{"compound": "Y6NiSb2", "space_group": "P-62m", "system": "Ta substituting for Y (11-fold site), 1 in 18", "method": "DFT-r2SCAN", "remark": "doubtful", "substitution energy [eV]": 2.61}
{"compound": "Co6BSi2", "space_group": "P-62m", "method": "SevenNet-0 (machine-learned potential)", "remark": "doubtful: it relaxed to a cell whose proportions differ from the given one's by over 8%", "elastic constant C44 [GPa]": 126.2, "Poisson's ratio (Hill average)": 0.341, "longitudinal speed of sound in a polycrystal [km/s]": 6.738, "transverse speed of sound in a polycrystal [km/s]": 3.312, "elastic Debye temperature [K]": 509.9}
{"compound": "Nb2WSi2", "space_group": "P4/mbm", "system": "(100) surface plane, 9.8-Å-thick slab", "method": "SevenNet-0 (machine-learned potential)", "surface energy [J/m²]": 2.42}
{"compound": "Sc2GaSn3", "system": "(001) film, about 8 Å thick (on the ordered crystal's own axes), with Zn for the outermost Sn", "method": "HISS+SOC", "work function [eV]": 3.19}
{"compound": "HfPtNiZn", "space_group": "F-43m", "system": "neutral Pt vacancy, 32-atom cell, from the pure elements", "method": "DFT-PBEsol", "formation energy [eV]": 2.12}
{"compound": "Nb2AlW12", "space_group": "I4/m", "method": "DFT-HSE06", "theoretical band gap [eV]": 0.00}
{"compound": "Ca2Zn3", "space_group": "Immm", "system": "Al replacing Zn (site 1 of 2), Al doping level: 4.76%", "method": "DFT-r2SCAN", "lattice constant a [Å]": 4.443, "lattice constant b [Å]": 5.357, "lattice constant c [Å]": 9.443, "mean distance from the doped site to its 4 nearest neighbours [Å]": 2.633, "change in volume per atom [%]": 0.291}
{"compound": "Pd3Pt3CoAl2", "space_group": "Cm", "method": "DFT-PBEsol", "formation energy [eV per atom]": -0.55}
{"compound": "Ti2MoCu", "space_group": "Fm-3m", "system": "neutral Ti vacancy, 32-atom cell", "method": "DFT-r2SCAN", "density of states within about 0.4 eV of the Fermi level [states/eV per atom]": 0.753}
{"compound": "LuPdAl", "space_group": "P31m", "system": "Au substituting for Pd (6-fold site), 1 in 9", "method": "DFT-r2SCAN", "substitution energy [eV]": 0.37}
{"compound": "BaPbSn2O6", "space_group": "Pmm2", "system": "neutral O vacancy (site 4 of 4), 40-atom supercell", "method": "DFT-HSE06", "remark": "doubtful", "theoretical widest gap near the Fermi level [eV]": 1.412}
{"compound": "KIrSe2", "space_group": "R-3m", "method": "DFT-r2SCAN", "mean electron effective mass [electron masses]": 0.34}
{"compound": "Hf6GaP2", "space_group": "P-62m", "system": "(10-10) surface plane, 12.3-Å-thick slab", "method": "DFT-PBEsol", "surface energy [J/m²]": 2.03}
{"compound": "AgCu2Al", "space_group": "Pmmn", "system": "(100) surface plane, 12.9-Å-thick slab", "method": "DFT-r2SCAN", "surface energy [J/m²]": 1.32}
{"compound": "La2AgSi3", "space_group": "Fmmm", "system": "Y replacing La (next to 4 Ag and 8 Si), 1/8 substitution", "method": "r2SCAN+SOC", "density of states within about 0.4 eV of the Fermi level [states/eV per atom]": 0.369}
{"compound": "Y2Sc3In3N8", "space_group": "P-4m2", "system": "C substituting for N (next to 2 In, 2 Sc and 2 Y), 1 in 16", "method": "DFT-HSE06", "theoretical gap between filled and empty levels [eV]": 0.000}